Calculated properties

* Ti2W4CdBi2 (I4/mmm): r2SCAN meta-GGA computed band gap Eg 0.00 eV
* monoclinic Sn₇PdSr₁₆O₃₂ (P2/m): r²SCANh computed band gap Eg 3.17 eV